DFT results

r2SCAN gives a Zn atom (bonded to 4 O at 1.93 to 2.11 Å) in amorphous InZnO_x (In/Zn = 1/5) (defect-free, quenched sample 5) (remark: such values missed their lab check; a learned potential made the glass) a C_Q(⁶⁷Zn) of 21.5 MHz and an asymmetry parameter of the nuclear quadrupole interaction of 0.88.

HSE06 on r2SCAN geometries predicts that a Zn atom (bonded to 4 O; 3.47 Å from the defect) at interstitial H (charge +1; as a hydroxyl; nearest metals Zn at 2.4 Å, Zn at 2.5 Å, Ga at 2.6 Å, Zn at 2.7 Å and Ga at 3.4 Å) in amorphous GaZnO_x (Ga/Zn = 1/2) (remark: such values missed their lab check; a learned potential made the glass; includes a lasting rearrangement of the glass) has a C_Q(⁶⁷Zn) of 18.9 MHz.

HSE06 on r2SCAN geometries predicts that a Zn atom (bonded to 6 O at 1.95 to 2.39 Å) in amorphous GaZnO_x (Ga/Zn = 5/1) (defect-free, quenched sample 5) (remark: such values missed their lab check; a learned potential made the glass) has a C_Q(⁶⁷Zn) of 13.1 MHz.

LAK on r2SCAN geometries gives a Zn atom (with a share of the trapped electrons; neighbours O at 1.95, 1.99 and 2.13 Å; nearest metal In at 2.60 Å; 3.48 Å from the defect) at interstitial H (charge -1; as a hydroxyl; nearest metals Zn at 2.4 Å, In at 2.8 Å, In at 2.9 Å, In at 3.0 Å and In at 3.1 Å) in amorphous InZnO_x (In/Zn = 2/1) (remark: such values missed their lab check; a learned potential made the glass; metals trap two of the electrons, and in HSE06 such forms are almost never as stable as charge +1) a C_Q(⁶⁷Zn) of 29.3 MHz and an asymmetry parameter of the nuclear quadrupole interaction of 0.49.

HSE06 on r2SCAN geometries gives a Zn atom (bonded to 4 O; 3.64 Å from the defect) at an O vacancy (charge 0; the missing O was bonded to 1 In, 1 Ga and 2 Zn; nearest metals Ga at 1.4 Å, Zn at 1.6 Å, Zn at 1.7 Å, In at 2.7 Å and Zn at 3.3 Å) in amorphous oxide with a metal composition of In:Ga:Zn = 5:1:6 (remark: such values missed their lab check; a learned potential made the glass) a C_Q(⁶⁷Zn) of 27.6 MHz.

LAK on r2SCAN geometries predicts that a Zn atom (bonded to 4 O; 3.63 Å from the defect) at an O vacancy holding one H (charge +1; as H on metal; the missing O was bonded to 1 Ga and 2 Zn; nearest metals Zn at 1.7 Å, Zn at 1.8 Å, Ga at 2.9 Å, Zn at 3.0 Å and Zn at 3.5 Å) in amorphous Ga-Zn oxide (Ga:Zn = 1:5) (remark: such values missed their lab check; a learned potential made the glass) has a C_Q(⁶⁷Zn) of -25.2 MHz.

LAK on r2SCAN geometries predicts that a Zn atom (bonded to 3 O; to 4 O without the defect; 2.65 Å from the defect) at an O vacancy holding one H (charge +1; as H on metal; the missing O was bonded to 2 In and 2 Zn; nearest metals Zn at 1.8 Å, In at 2.0 Å, In at 2.5 Å, Zn at 2.7 Å and In at 3.5 Å) in amorphous oxide with a metal composition of In:Ga:Zn = 2:1:3 (remark: such values missed their lab check; a learned potential made the glass) has a C_Q(⁶⁷Zn) of 51.5 MHz.

LAK on r2SCAN geometries predicts that a Zn atom (bonded to 4 O; 2.05 Å from the defect) at an O vacancy (charge +2; the missing O was bonded to 1 Ga and 3 Zn; nearest metals Zn at 2.0 Å, Zn at 2.0 Å, Ga at 2.2 Å, Zn at 2.8 Å and Ga at 3.0 Å) in amorphous oxide with a metal composition of In:Ga:Zn = 1:3:6 (remark: such values missed their lab check; a learned potential made the glass; includes a lasting rearrangement of the glass; the sign means little, as η is near 1) has a C_Q(⁶⁷Zn) of -17.8 MHz.

r2SCAN gives a Zn atom (bonded to 4 O at 1.89 to 2.25 Å) in amorphous GaZnO_x (Ga/Zn = 2/1) (defect-free, quenched sample 7) (remark: such values missed their lab check; a learned potential made the glass) a C_Q(⁶⁷Zn) of 41.7 MHz and an asymmetry parameter of the nuclear quadrupole interaction of 0.60.

LAK on r2SCAN geometries predicts that a Zn atom (bonded to 4 O; 2.87 Å from the defect) at an O vacancy with one H 3.9 Å away (charge -1; as H on metal; the missing O was bonded to 1 In and 3 Zn; the metals nearest to the vacant site are Zn at 1.5 Å, Zn at 1.7 Å, Zn at 1.8 Å, Zn at 2.6 Å and Zn at 2.9 Å) in amorphous In-Zn oxide (In:Zn = 1:3) (remark: such values missed their lab check; a learned potential made the glass; metals trap two of the electrons, and in HSE06 such forms are almost never as stable as charge +1) has a C_Q(⁶⁷Zn) of -21.0 MHz.

LAK on r2SCAN geometries predicts that a Zn atom (bonded to 4 O; 3.43 Å from the defect) at an O vacancy holding one H (charge -1; as H on metal; the missing O was bonded to 3 In and 1 Zn; nearest metals In at 2.2 Å, In at 2.2 Å, Zn at 2.3 Å, In at 2.3 Å and In at 3.1 Å) in amorphous InZnO_x (In/Zn = 1/2) (remark: such values missed their lab check; a learned potential made the glass; it may ionize in a larger cell; metals trap two of the electrons, and in HSE06 such forms are almost never as stable as charge +1) has a C_Q(⁶⁷Zn) of -26.3 MHz.

HSE06 on r2SCAN geometries gives a Zn atom (bonded to 4 O; 3.80 Å from the defect) at an O vacancy (charge 0; the missing O was bonded to 2 Ga and 1 Zn; nearest metals Ga at 1.5 Å, Ga at 1.7 Å, Ga at 3.5 Å, Ga at 3.6 Å and Zn at 3.6 Å) in amorphous GaZnO_x (Ga/Zn = 1/1) (remark: such values missed their lab check; a learned potential made the glass; includes a lasting rearrangement of the glass) a C_Q(⁶⁷Zn) of 14.2 MHz.

r2SCAN gives a Zn atom (bonded to 4 O at 1.86 to 2.09 Å) in amorphous oxide with a metal composition of In:Ga:Zn = 1:1:2 (defect-free, quenched sample 7) (remark: such values missed their lab check; a learned potential made the glass) a C_Q(⁶⁷Zn) of -29.3 MHz and an asymmetry parameter of the nuclear quadrupole interaction of 0.57.

HSE06 on r2SCAN geometries gives a Zn atom (bonded to 3 O; 2.45 Å from the defect) at interstitial H (charge -1; as a hydroxyl; nearest metals Zn at 2.5 Å, In at 2.5 Å, Zn at 2.5 Å, In at 2.6 Å and Zn at 2.6 Å) in amorphous phase of InGaZnO₄ (3 K/ps quench) (remark: such values missed their lab check; a learned potential made the glass; it may ionize in a larger cell; metals trap two of the electrons, and in HSE06 such forms are almost never as stable as charge +1; includes a lasting rearrangement of the glass) a C_Q(⁶⁷Zn) of 20.9 MHz.

r2SCAN predicts that a Zn atom (bonded to 5 O; 3.77 Å from the defect) at an O vacancy with one H 3.4 Å away (charge -1; as H on metal; the missing O was bonded to 1 Ga and 2 Zn; the metals nearest to the vacant site are Zn at 1.6 Å, Zn at 1.7 Å, Zn at 2.1 Å, Zn at 2.2 Å and Zn at 3.3 Å) in amorphous In-Ga-Zn oxide (In:Ga:Zn = 1:1:4) (remark: such values missed their lab check; a learned potential made the glass; it may ionize in a larger cell; metals trap two of the electrons, and in HSE06 such forms are almost never as stable as charge +1; includes a lasting rearrangement of the glass) has a C_Q(⁶⁷Zn) of 19.1 MHz and an asymmetry parameter of the nuclear quadrupole interaction of 0.31.